## Ga$_{3}$Te$_{2}$Se, Cl-for-Te substitution (Cl$_\text{Te}$) (site 4 of 4) in a sheet, 1 in 12
PBEsol+D3 results
remark: doubtful: the k-mesh, or the interpolation on it, may be too coarse
electron work function: 3.73 eV

## ScHfSi (space group P6$_{3}$/mmc, No. 194), (11$\bar{2}$0) surface plane, 4.7 Å film
RPBE results
electron work function: 3.08 eV

## NiZnSn$_{8}$ (space group C222, No. 21), (100) surface plane, 6.5 Å film
DFT-PBE results
electron work function: 4.03 eV

## Fe2P-type Pt$_{2}$Ge, (10$\bar{1}$0) surface plane, 5.9 Å film
DFT-PBE results
electron work function: 5.08 eV